Relaxed structures from a DFT study of interstitial H in amorphous In-Si-Zn oxide (In:Si:Zn = 3:1:2)

They can include metastable forms and reference structures, such as a clean host or a free molecule. Learned potentials proposed many of the starting structures, and made any amorphous part.

A periodic cell (HIn30O85Si10Zn20, charge +1), relaxed in r2SCAN:
146
Lattice="12.2445 0 0 0 12.2445 0 0 0 12.2445" pbc="T T T"
Zn 6.726 0.787 0.107
Zn 4.882 10.868 0.116
Zn 0.784 5.169 0.343
O 11.512 0.954 0.368
H 7.173 6.477 0.495
O 3.646 7.272 0.609
In 8.161 3.703 0.671
O 8.673 5.729 0.706
O 6.362 7.039 0.668
O 0.927 11.187 0.802
Zn 9.358 12.234 0.779
Si 2.132 7.819 0.897
In 7.177 9.295 0.88
O 4.937 0.482 1.027
O 4.047 4.381 1.009
O 7.584 11.399 1.041
In 2.739 0.336 1.098
O 0.092 3.491 1.087
O 6.632 2.5 1.349
O 1.138 6.672 1.512
O 10.566 7.602 1.576
O 5.332 9.909 1.775
In 4.876 6.158 1.95
O 2.143 8.994 2.014
In 4.72 2.786 2.294
O 10.423 11.893 2.445
In 8.867 6.759 2.505
O 2.673 1.934 2.585
Zn 0.995 2.841 2.745
O 8.771 3.538 2.809
O 8.009 8.777 2.84
Zn 0.795 10.254 2.816
O 3.449 11.557 2.928
In 5.78 11.766 2.892
Zn 7.677 1.849 3.108
In 11.891 7.37 3.099
O 5.501 4.613 3.293
In 3.84 9.403 3.281
In 9.201 10.434 3.336
O 11.467 1.993 3.422
O 0.67 12.109 3.446
Si 11.362 0.383 3.592
O 4.782 7.458 3.639
O 7.883 12.191 3.632
O 5.671 1.519 3.655
O 0.368 4.397 3.717
O 11.381 9.392 3.719
In 10.532 3.854 3.96
O 10.265 6.065 4.024
Zn 7.266 4.395 4.069
O 2.894 5.042 4.077
O 7.539 6.351 4.104
In 2.444 0.459 4.441
Zn 6.519 8.281 4.38
O 2.163 9.821 4.518
O 5.529 10.1 4.536
Si 1.427 5.231 4.625
O 0.926 6.825 4.624
Zn 4.518 5.729 4.759
O 10.761 12.071 4.989
O 7.746 2.961 5.271
Zn 8.548 0.01 5.495
Zn 6.05 1.905 5.508
O 8.931 10.219 5.498
In 8.826 6.66 5.746
O 4.016 0.323 5.805
O 1.824 2.027 5.826
In 11.038 10.038 5.809
O 10.674 3.474 6.004
Si 1.893 9.899 6.084
O 4.86 3.244 6.202
O 1.151 4.919 6.232
O 6.733 0.302 6.318
O 7.073 7.973 6.345
In 5.216 11.01 6.383
O 10.397 7.898 6.466
O 0.565 9.059 6.51
O 1.566 11.412 6.548
O 4.792 5.866 6.691
In 0.313 6.988 6.664
In 0.213 2.853 6.8
O 3.241 9.32 6.859
O 9.294 0.895 7.08
In 8.859 3.169 7.052
Zn 8.034 9.53 7.083
In 3.449 1.796 7.174
O 8.446 5.304 7.215
Si 4.858 4.373 7.365
Zn 5.766 7.289 7.699
O 11.067 11.006 7.754
Si 10.438 0.257 8.03
O 6.609 10.524 7.955
O 11.777 1.203 8.051
Zn 2.104 5.185 8.078
O 3.498 3.909 8.2
O 1.868 7.029 8.255
In 6.985 0.362 8.407
O 6.073 4.344 8.418
O 11.612 6.313 8.379
Si 3.339 9.418 8.518
In 0.895 11.749 8.507
O 5.023 1.408 8.597
In 10.165 7.773 8.576
O 0.815 3.753 8.701
O 4.156 10.833 8.681
O 7.72 2.185 8.846
O 2.369 1.007 8.91
O 8.856 9.369 8.897
O 9.714 3.74 8.995
O 4.296 8.231 9.056
O 1.871 9.684 9.2
In 7.87 5.221 9.283
O 9.758 0.128 9.529
O 6.608 7.016 9.452
In 11.396 4.682 9.676
Zn 5.869 10.338 9.721
Zn 4.053 0.216 9.887
In 5.908 2.863 9.902
In 0.783 7.605 9.925
O 9.298 6.527 10.038
In 2.08 2.726 10.052
Zn 7.836 8.251 10.186
O 11.227 8.637 10.218
Zn 10.076 10.342 10.24
In 9.351 2.113 10.272
O 6.225 12.23 10.501
O 0.351 11.561 10.562
O 11.417 2.91 10.934
O 7.467 3.892 10.906
O 4.696 5.407 10.852
O 4.101 2.88 11.005
In 5.02 7.39 10.974
O 11.957 6.053 11.187
Zn 1.844 10.3 11.207
O 2.18 4.573 11.284
O 5.784 9.338 11.318
O 3.296 11.528 11.482
Si 3.769 4.384 11.645
O 1.648 8.408 11.689
In 10.215 7.245 11.827
O 8.662 8.716 11.81
O 1.532 1.807 11.869
O 10.531 10.944 12.037
Si 11.96 11.705 12.065
O 8.725 1.674 12.178
Si 0.011 2.333 12.199

A periodic cell (HIn30O85Si10Zn20, charge +1), relaxed in HSE06:
146
Lattice="12.2445 0 0 0 12.2445 0 0 0 12.2445" pbc="T T T"
Zn 6.731 0.778 0.112
Zn 4.916 10.878 0.109
O 11.513 0.96 0.347
Zn 0.781 5.181 0.34
H 7.158 6.475 0.513
O 3.639 7.271 0.616
In 8.146 3.698 0.661
O 8.636 5.709 0.737
O 6.349 7.034 0.675
Zn 9.379 12.22 0.745
O 0.943 11.214 0.783
Si 2.132 7.825 0.904
In 7.186 9.305 0.895
O 4.062 4.378 1
O 7.606 11.396 1.008
In 2.75 0.317 1.113
O 4.938 0.479 1.052
O 0.102 3.489 1.076
O 6.631 2.499 1.343
O 1.131 6.689 1.517
O 10.572 7.539 1.576
O 5.351 9.93 1.789
In 4.873 6.16 1.942
O 2.158 9.006 2.011
In 4.725 2.789 2.289
O 10.417 11.879 2.441
In 8.865 6.755 2.508
O 2.678 1.925 2.572
Zn 0.988 2.831 2.735
O 8.77 3.516 2.815
O 8.03 8.787 2.84
Zn 0.805 10.234 2.858
O 3.447 11.556 2.949
In 5.751 11.777 2.912
Zn 7.673 1.833 3.072
In 11.869 7.354 3.114
O 5.491 4.621 3.283
In 3.848 9.403 3.282
O 11.46 1.974 3.422
In 9.187 10.453 3.352
O 0.672 12.099 3.454
Si 11.361 0.365 3.584
O 4.785 7.465 3.625
O 7.861 12.183 3.632
O 5.672 1.533 3.654
O 0.361 4.372 3.737
O 11.384 9.369 3.725
In 10.525 3.834 3.966
Zn 7.269 4.402 4.047
O 10.25 6.043 4.024
O 2.871 5.058 4.088
O 7.552 6.36 4.109
In 2.441 0.462 4.448
Zn 6.522 8.282 4.381
O 2.174 9.793 4.527
O 5.52 10.107 4.545
Si 1.407 5.224 4.637
O 0.882 6.805 4.641
Zn 4.499 5.744 4.749
O 10.755 12.043 4.971
O 7.752 3.012 5.305
Zn 8.539 0.011 5.509
Zn 6.082 1.942 5.5
O 8.928 10.226 5.503
O 3.997 0.311 5.818
O 1.827 2.015 5.838
In 8.823 6.654 5.751
In 11.027 10.024 5.808
O 10.687 3.469 6.002
Si 1.889 9.879 6.089
O 4.849 3.237 6.21
O 1.147 4.916 6.243
O 6.728 0.327 6.331
O 7.08 7.97 6.345
In 5.229 11.031 6.374
O 10.376 7.899 6.478
O 0.553 9.047 6.495
O 1.563 11.388 6.551
O 4.795 5.863 6.682
In 0.304 6.986 6.679
In 0.224 2.86 6.795
O 3.224 9.296 6.869
O 9.32 0.929 7.062
In 8.88 3.191 7.06
Zn 8.034 9.523 7.095
In 3.458 1.798 7.172
O 8.479 5.326 7.244
Si 4.856 4.375 7.359
Zn 5.774 7.28 7.701
O 11.066 11.018 7.74
O 6.609 10.547 7.947
Si 10.455 0.276 8.004
O 11.804 1.201 8.021
Zn 2.095 5.182 8.084
O 3.504 3.923 8.199
O 1.831 7.023 8.282
In 6.939 0.377 8.418
O 6.082 4.352 8.396
O 11.584 6.285 8.357
Si 3.335 9.42 8.518
In 0.91 11.767 8.494
O 5.019 1.429 8.604
In 10.156 7.743 8.581
O 0.815 3.742 8.708
O 4.151 10.834 8.665
O 2.379 1.02 8.904
O 7.718 2.167 8.871
O 8.866 9.349 8.902
O 9.71 3.731 9.005
O 4.298 8.245 9.067
O 1.877 9.691 9.206
In 7.868 5.231 9.295
O 9.794 0.15 9.507
O 6.615 7.024 9.459
In 11.396 4.675 9.667
Zn 5.847 10.329 9.709
Zn 4.052 0.216 9.89
In 5.904 2.894 9.885
In 0.78 7.606 9.946
In 2.089 2.731 10.051
O 9.295 6.523 10.054
Zn 7.853 8.256 10.209
O 11.228 8.619 10.199
Zn 10.15 10.366 10.171
In 9.356 2.104 10.264
O 0.364 11.566 10.539
O 6.187 12.213 10.502
O 11.4 2.925 10.938
O 7.439 3.914 10.903
O 4.676 5.429 10.851
O 4.107 2.9 10.988
In 5.034 7.394 10.976
O 11.949 6.053 11.172
Zn 1.853 10.306 11.207
O 2.181 4.571 11.29
O 5.806 9.328 11.316
O 3.309 11.525 11.501
Si 3.768 4.393 11.641
O 1.647 8.409 11.696
O 1.52 1.812 11.842
In 10.215 7.239 11.83
O 8.653 8.665 11.858
O 10.559 10.95 11.999
Si 11.979 11.72 12.043
O 8.723 1.687 12.163
Si 0.011 2.341 12.184

A periodic cell (HIn30O85Si10Zn20, charge +1), relaxed in r2SCAN:
146
Lattice="12.2445 0 0 0 12.2445 0 0 0 12.2445" pbc="T T T"
Si 0.032 2.25 0.008
Zn 6.678 0.691 0.06
Zn 4.87 10.855 0.13
O 11.494 0.865 0.336
O 6.369 6.977 0.518
O 3.592 7.258 0.508
Zn 0.982 5.008 0.572
O 8.925 5.386 0.743
O 0.944 11.149 0.721
Zn 9.361 12.076 0.654
In 8.223 3.429 0.764
Si 2.09 7.825 0.805
O 7.602 11.286 0.835
O 4.074 4.328 0.943
In 7.122 9.205 0.879
O 4.863 0.427 1.114
In 2.696 0.268 1.15
O 0.123 3.359 1.183
O 6.627 2.283 1.33
O 1.141 6.683 1.504
O 10.526 7.697 1.526
In 4.964 6.127 1.807
O 5.292 9.886 1.771
O 2.135 9.02 1.902
In 4.704 2.716 2.276
In 8.799 6.728 2.313
O 10.368 11.833 2.413
O 2.654 1.872 2.638
O 7.994 8.72 2.789
Zn 0.963 2.731 2.875
O 8.672 3.315 2.929
Zn 0.812 10.17 2.883
Zn 7.62 1.621 3.017
O 3.363 11.485 3.029
In 5.622 11.714 3.016
In 11.844 7.329 3.052
O 5.476 4.563 3.192
In 3.802 9.314 3.261
In 9.22 10.328 3.325
O 0.621 12.04 3.424
O 11.407 1.911 3.479
O 4.773 7.407 3.516
Si 11.303 0.296 3.583
O 7.798 12.01 3.59
O 5.685 1.508 3.691
O 0.282 4.324 3.742
O 11.362 9.334 3.736
O 10.224 6.027 3.848
In 10.448 3.77 3.999
Zn 7.203 4.37 4.048
O 7.528 6.314 3.961
O 2.802 4.954 4.068
Zn 6.451 8.196 4.402
In 2.328 0.434 4.55
O 2.112 9.582 4.504
Si 1.345 5.179 4.626
Zn 4.441 5.704 4.621
O 0.851 6.769 4.589
O 5.46 10.04 4.582
O 10.699 11.969 4.976
Zn 6.116 2.017 5.513
In 8.92 6.73 5.501
O 8.928 10.1 5.476
Zn 8.484 12.126 5.471
O 7.634 3.295 5.564
O 3.945 0.337 5.841
O 1.687 2.036 5.918
In 11.02 9.947 5.857
O 10.528 3.618 6.049
O 4.757 3.259 6.053
Si 1.884 9.824 6.062
O 6.673 0.335 6.235
O 1.058 4.907 6.243
O 7.198 7.887 6.253
O 10.484 7.795 6.445
In 5.18 11.045 6.415
O 1.508 11.374 6.384
O 4.907 5.905 6.472
In 0.247 6.944 6.644
O 0.568 9.028 6.581
In 0.053 2.947 6.889
O 3.257 9.379 6.883
O 9.128 0.66 7.133
In 3.439 1.898 7.145
Zn 7.971 9.485 7.066
Si 4.87 4.44 7.165
In 8.702 3.64 7.296
O 8.622 5.817 7.369
Zn 6.65 6.518 7.7
O 11.071 10.946 7.808
O 11.735 1.146 7.92
Si 10.396 0.205 7.994
O 1.936 7.055 8.035
O 6.686 10.627 7.973
O 3.58 4.028 8.12
O 6.2 4.494 8.111
Zn 2.107 5.196 8.063
In 7.044 0.534 8.306
In 0.933 11.847 8.393
O 5.096 1.598 8.527
In 9.82 7.286 8.502
Si 3.334 9.562 8.533
O 11.73 6.398 8.583
O 4.182 10.958 8.607
O 10.123 3.461 8.797
O 0.825 3.82 8.766
O 8.944 9.194 8.793
O 2.402 1.056 8.899
O 7.77 2.34 8.928
O 1.809 9.89 9.083
O 3.947 8.409 9.418
O 9.823 0.108 9.539
O 6.696 7.116 9.646
In 0.913 7.912 9.574
Zn 5.812 10.552 9.709
In 5.959 3.214 9.76
In 11.34 4.737 9.811
Zn 4.147 0.428 9.9
Zn 10.374 10.379 9.881
In 2.013 2.724 10.09
O 11.299 8.645 10.096
Zn 7.639 8.769 10.112
In 9.472 2.097 10.225
O 9.587 6.223 10.29
O 6.183 0.111 10.448
O 0.328 11.577 10.48
O 4.721 5.403 10.789
O 4.101 2.898 10.879
O 11.489 2.889 10.989
In 4.93 7.458 10.963
O 7.341 3.993 11.138
O 5.903 9.418 11.243
Zn 1.869 10.344 11.188
O 2.178 4.591 11.312
In 7.714 6.035 11.262
O 3.34 11.54 11.433
Si 3.789 4.37 11.583
O 1.525 8.392 11.598
In 10.501 7.678 11.736
O 11.656 5.691 11.756
O 8.499 8.306 11.786
O 1.557 1.754 11.908
O 10.575 10.782 11.933
Si 11.955 11.637 11.995
O 8.8 1.59 12.102
H 10.896 5.307 12.241

A periodic cell (HIn30O85Si10Zn20, charge +1), relaxed in HSE06:
146
Lattice="12.2445 0 0 0 12.2445 0 0 0 12.2445" pbc="T T T"
Zn 6.702 0.691 0.054
Zn 4.907 10.864 0.127
O 11.505 0.894 0.324
Zn 1.008 5.036 0.545
O 6.354 6.992 0.511
O 3.596 7.276 0.524
Zn 9.381 12.067 0.638
O 0.98 11.205 0.696
In 8.214 3.422 0.757
O 8.858 5.385 0.761
Si 2.096 7.846 0.813
O 7.617 11.281 0.819
O 4.088 4.338 0.94
In 7.132 9.213 0.888
O 4.881 0.414 1.124
In 2.724 0.254 1.162
O 0.152 3.381 1.161
O 6.621 2.295 1.333
O 1.141 6.707 1.5
O 10.537 7.633 1.521
In 4.968 6.14 1.801
O 5.311 9.896 1.785
O 2.142 9.039 1.91
In 4.711 2.731 2.276
In 8.805 6.727 2.322
O 10.37 11.818 2.417
O 2.665 1.871 2.603
O 8.024 8.728 2.775
Zn 0.962 2.728 2.851
O 8.681 3.31 2.926
Zn 0.818 10.143 2.947
Zn 7.613 1.622 3.008
O 3.373 11.491 3.043
In 5.617 11.723 3.022
In 11.828 7.312 3.062
O 5.466 4.579 3.187
In 3.815 9.323 3.26
In 9.213 10.34 3.337
O 0.627 12.027 3.439
O 11.41 1.892 3.466
O 4.77 7.414 3.511
Si 11.308 0.28 3.581
O 7.788 12.009 3.591
O 5.681 1.517 3.686
O 11.359 9.31 3.742
O 0.272 4.302 3.758
O 10.212 6.008 3.861
In 10.45 3.746 3.999
Zn 7.207 4.384 4.031
O 7.538 6.329 3.961
O 2.774 4.956 4.103
Zn 6.442 8.191 4.419
O 2.133 9.577 4.516
In 2.328 0.422 4.559
Si 1.317 5.171 4.646
Zn 4.418 5.716 4.618
O 0.813 6.753 4.604
O 5.457 10.047 4.593
O 10.701 11.948 4.966
Zn 6.12 2.035 5.508
In 8.917 6.723 5.505
O 8.927 10.096 5.477
Zn 8.471 12.115 5.481
O 7.631 3.316 5.564
O 3.938 0.326 5.844
O 1.692 2.02 5.92
In 11.006 9.937 5.859
O 10.537 3.563 6.036
O 4.746 3.252 6.073
Si 1.884 9.813 6.071
O 6.666 0.351 6.243
O 1.02 4.907 6.259
O 7.205 7.874 6.262
In 5.189 11.057 6.411
O 1.521 11.36 6.399
O 4.886 5.895 6.473
O 10.469 7.786 6.451
O 0.555 9.025 6.556
In 0.227 6.951 6.661
In 0.061 2.926 6.885
O 3.244 9.35 6.89
O 9.13 0.639 7.14
In 3.445 1.887 7.14
Zn 7.974 9.471 7.081
Si 4.843 4.439 7.173
In 8.724 3.623 7.274
O 8.623 5.796 7.357
Zn 6.641 6.503 7.708
O 11.071 10.938 7.81
O 11.741 1.13 7.901
Si 10.402 0.196 7.995
O 6.685 10.636 7.962
O 3.548 4.028 8.114
O 6.162 4.503 8.125
Zn 2.074 5.197 8.064
O 1.895 7.058 8.066
In 7.03 0.536 8.305
In 0.945 11.858 8.39
O 5.095 1.604 8.528
In 9.794 7.256 8.502
Si 3.328 9.556 8.53
O 11.7 6.398 8.587
O 4.175 10.951 8.585
O 10.107 3.455 8.791
O 0.805 3.803 8.774
O 8.951 9.162 8.801
O 2.409 1.069 8.884
O 7.769 2.333 8.911
O 1.81 9.888 9.083
O 3.958 8.423 9.424
O 9.844 0.118 9.54
In 0.903 7.927 9.598
In 5.974 3.208 9.749
O 6.701 7.112 9.659
Zn 5.798 10.549 9.694
In 11.322 4.729 9.791
Zn 4.149 0.423 9.893
Zn 10.409 10.374 9.884
In 2.061 2.754 10.063
O 11.307 8.632 10.14
Zn 7.66 8.748 10.139
In 9.457 2.092 10.217
O 9.561 6.218 10.3
O 6.183 0.106 10.434
O 0.343 11.59 10.462
O 4.737 5.436 10.808
O 4.124 2.93 10.867
O 11.392 2.937 11.026
In 4.934 7.48 10.972
O 7.335 3.984 11.133
O 5.923 9.424 11.236
Zn 1.883 10.364 11.188
O 2.207 4.614 11.296
In 7.687 6.021 11.27
O 3.364 11.547 11.441
Si 3.81 4.392 11.581
O 1.554 8.409 11.601
O 11.67 5.694 11.722
In 10.481 7.641 11.739
O 1.525 1.796 11.829
O 8.507 8.309 11.816
O 10.614 10.813 11.925
Si 11.984 11.678 11.979
O 8.78 1.59 12.091
Si 0.019 2.287 12.222
H 10.943 5.278 12.215

A periodic cell (HIn30O85Si10Zn20, charge +1), relaxed in r2SCAN:
146
Lattice="12.2445 0 0 0 12.2445 0 0 0 12.2445" pbc="T T T"
Zn 6.675 0.682 0.071
Zn 4.871 10.86 0.163
O 11.583 0.918 0.371
Zn 0.871 5.127 0.351
O 6.254 7.051 0.592
O 3.513 7.235 0.554
O 8.774 5.462 0.731
Zn 9.379 12.105 0.662
In 8.261 3.452 0.782
Si 2.025 7.842 0.85
O 0.97 11.161 0.761
O 7.632 11.283 0.807
In 7.134 9.204 0.88
O 4.084 4.306 0.968
In 2.714 0.292 1.14
O 4.885 0.452 1.124
O 0.168 3.448 1.093
O 6.67 2.28 1.33
O 1.038 6.695 1.479
O 10.494 7.625 1.533
O 5.307 9.899 1.795
In 4.876 6.128 1.869
O 2.099 8.995 1.981
In 4.727 2.708 2.281
In 8.76 6.728 2.355
O 10.372 11.884 2.423
O 2.65 1.895 2.646
Zn 0.973 2.815 2.82
O 7.995 8.737 2.797
Zn 0.784 10.208 2.865
Zn 7.647 1.626 3.002
O 8.685 3.343 2.955
O 3.382 11.504 3
In 5.632 11.725 3.044
In 11.809 7.337 3.068
O 5.475 4.563 3.226
In 3.792 9.334 3.278
In 9.239 10.339 3.306
O 0.616 12.07 3.438
O 11.419 1.962 3.499
Si 11.307 0.343 3.594
O 4.747 7.423 3.564
O 7.809 12.016 3.569
O 5.713 1.524 3.705
O 11.335 9.361 3.708
O 0.281 4.342 3.784
O 10.194 6.022 3.902
O 2.814 5.051 4.015
O 7.494 6.339 3.998
In 10.432 3.788 4.092
Zn 7.208 4.385 4.067
Zn 6.432 8.227 4.406
In 2.354 0.432 4.51
O 2.12 9.68 4.514
Si 1.365 5.228 4.614
O 0.827 6.804 4.604
O 5.451 10.056 4.592
Zn 4.463 5.705 4.675
O 10.699 12.013 4.988
Zn 6.205 2.03 5.515
In 8.889 6.798 5.519
O 8.927 10.118 5.459
Zn 8.493 12.127 5.454
O 7.705 3.334 5.591
O 3.954 0.301 5.822
O 1.782 2.042 5.857
In 11.015 9.982 5.858
O 4.82 3.246 6.069
Si 1.871 9.86 6.075
O 6.684 0.324 6.221
O 10.554 3.599 6.167
O 1.147 4.931 6.231
O 7.157 7.942 6.263
O 10.455 7.872 6.429
In 5.172 11.027 6.439
O 1.504 11.404 6.426
O 4.954 5.882 6.528
O 0.552 9.044 6.538
In 0.241 6.976 6.667
In 0.157 2.898 6.775
O 3.21 9.344 6.905
In 3.497 1.861 7.128
Zn 7.971 9.523 7.057
O 9.121 0.544 7.172
Si 4.955 4.404 7.202
In 8.692 3.736 7.375
O 8.579 5.897 7.384
Zn 6.619 6.586 7.729
O 11.711 1.186 7.93
O 11.105 10.938 7.857
Si 10.415 0.185 8.037
Zn 2.225 5.207 7.989
O 6.659 10.624 7.974
O 6.29 4.44 8.138
O 3.665 4.011 8.157
O 1.824 7.02 8.18
In 7.11 0.49 8.29
O 11.572 6.274 8.411
In 0.929 11.824 8.431
O 5.14 1.547 8.511
In 9.827 7.371 8.491
O 0.987 3.703 8.637
Si 3.254 9.518 8.559
O 4.15 10.9 8.628
O 8.891 9.237 8.807
O 2.446 1.022 8.877
O 7.863 2.293 8.902
O 9.884 3.853 9.148
O 1.745 9.85 9.115
O 3.9 8.365 9.421
O 9.872 0.131 9.592
In 11.695 4.631 9.699
O 6.59 7.15 9.666
Zn 5.803 10.535 9.711
In 6.034 3.104 9.759
In 0.775 7.66 9.819
Zn 4.175 0.364 9.877
H 9.363 5.215 9.855
Zn 10.366 10.333 9.97
In 2.145 2.683 10.08
O 11.127 8.509 10.105
Zn 7.624 8.732 10.132
O 9.287 6.15 10.221
In 9.536 2.122 10.26
O 6.222 0.112 10.442
O 0.372 11.625 10.52
O 11.686 2.822 10.874
O 4.203 2.9 10.891
O 4.808 5.445 10.9
In 4.821 7.527 11.026
O 7.339 3.951 11.148
Zn 1.89 10.352 11.149
O 12.085 6.063 11.179
O 2.255 4.552 11.252
In 7.416 6.017 11.341
O 5.881 9.437 11.266
O 3.365 11.541 11.436
Si 3.853 4.361 11.6
O 1.529 8.47 11.655
In 10.428 7.353 11.764
O 8.478 8.213 11.788
O 1.677 1.759 11.941
O 10.606 10.841 11.953
Si 11.996 11.674 12.031
O 8.899 1.64 12.141
Si 0.144 2.268 12.228

A periodic cell (HIn30O85Si10Zn20, charge +1), relaxed in HSE06:
146
Lattice="12.2445 0 0 0 12.2445 0 0 0 12.2445" pbc="T T T"
Zn 6.681 0.678 0.066
Zn 4.891 10.857 0.164
Zn 0.877 5.145 0.347
O 11.593 0.932 0.362
O 6.239 7.069 0.575
O 3.518 7.253 0.56
Zn 9.399 12.101 0.641
O 1.001 11.199 0.728
In 8.241 3.443 0.779
O 8.691 5.447 0.766
O 7.648 11.284 0.775
Si 2.033 7.857 0.858
In 7.149 9.218 0.881
O 4.103 4.311 0.962
In 2.729 0.292 1.136
O 4.89 0.437 1.132
O 0.189 3.454 1.086
O 6.661 2.279 1.33
O 1.049 6.712 1.486
O 10.517 7.538 1.52
O 5.329 9.909 1.809
In 4.886 6.142 1.854
O 2.111 9.013 1.984
In 4.732 2.72 2.284
In 8.768 6.731 2.36
O 10.376 11.866 2.422
O 2.66 1.89 2.628
Zn 0.969 2.808 2.812
O 8.044 8.745 2.759
Zn 0.797 10.179 2.93
Zn 7.64 1.62 2.994
O 8.687 3.333 2.957
O 3.39 11.507 3.011
In 5.623 11.731 3.047
In 11.798 7.315 3.078
O 5.468 4.58 3.215
In 3.804 9.342 3.277
In 9.24 10.346 3.32
O 0.623 12.056 3.447
O 11.414 1.939 3.499
Si 11.312 0.322 3.59
O 4.737 7.425 3.554
O 7.798 12.007 3.566
O 5.71 1.53 3.699
O 11.333 9.331 3.712
O 0.263 4.318 3.803
O 10.179 6.006 3.913
O 2.779 5.038 4.038
O 7.503 6.365 3.999
In 10.426 3.764 4.094
Zn 7.214 4.406 4.053
Zn 6.401 8.205 4.447
In 2.36 0.431 4.51
O 2.139 9.664 4.528
Si 1.335 5.214 4.633
O 0.791 6.782 4.62
O 5.447 10.057 4.607
Zn 4.432 5.705 4.66
O 10.701 11.979 4.973
Zn 6.211 2.055 5.508
In 8.888 6.791 5.526
O 8.926 10.109 5.462
Zn 8.481 12.11 5.461
O 7.702 3.365 5.597
O 3.944 0.294 5.83
O 1.782 2.027 5.862
In 11.003 9.967 5.864
O 4.808 3.243 6.076
Si 1.872 9.848 6.086
O 6.683 0.346 6.223
O 10.561 3.558 6.158
O 1.117 4.926 6.247
O 7.162 7.923 6.281
O 10.444 7.866 6.436
In 5.186 11.048 6.437
O 1.511 11.389 6.435
O 4.925 5.876 6.514
O 0.541 9.04 6.52
In 0.228 6.981 6.683
In 0.164 2.886 6.778
O 3.197 9.32 6.917
In 3.501 1.858 7.123
Zn 7.97 9.508 7.073
O 9.127 0.541 7.169
Si 4.928 4.409 7.197
In 8.72 3.731 7.362
O 8.587 5.882 7.379
Zn 6.617 6.56 7.742
O 11.725 1.169 7.906
O 11.095 10.935 7.864
Si 10.419 0.187 8.032
Zn 2.199 5.206 7.991
O 6.671 10.649 7.965
O 3.64 4.012 8.143
O 6.253 4.461 8.14
O 1.789 7.018 8.206
In 7.106 0.509 8.283
O 11.548 6.257 8.402
In 0.943 11.837 8.423
O 5.144 1.563 8.505
In 9.819 7.349 8.491
O 0.971 3.692 8.649
Si 3.254 9.524 8.561
O 4.161 10.898 8.607
O 8.893 9.201 8.815
O 2.454 1.039 8.868
O 7.862 2.307 8.882
O 9.879 3.854 9.149
O 1.753 9.874 9.115
O 3.892 8.384 9.442
O 9.882 0.16 9.583
In 6.036 3.117 9.74
In 11.686 4.63 9.695
O 6.593 7.139 9.684
Zn 5.806 10.552 9.703
In 0.778 7.654 9.849
Zn 4.179 0.37 9.868
H 9.36 5.221 9.876
Zn 10.403 10.334 9.947
In 2.164 2.698 10.072
O 11.139 8.498 10.107
O 9.279 6.148 10.24
Zn 7.638 8.709 10.158
In 9.523 2.132 10.253
O 6.224 0.127 10.426
O 0.381 11.648 10.497
O 11.654 2.848 10.889
O 4.21 2.924 10.874
O 4.799 5.468 10.909
In 4.829 7.541 11.027
O 7.32 3.95 11.145
Zn 1.897 10.368 11.146
O 12.083 6.064 11.167
O 2.264 4.556 11.255
O 5.906 9.444 11.254
In 7.401 6.008 11.354
O 3.387 11.541 11.437
Si 3.86 4.373 11.598
O 1.536 8.477 11.662
In 10.431 7.364 11.753
O 8.494 8.21 11.814
O 1.671 1.773 11.909
O 10.639 10.858 11.93
Si 12.021 11.701 12.01
O 8.903 1.657 12.134
Si 0.147 2.285 12.214
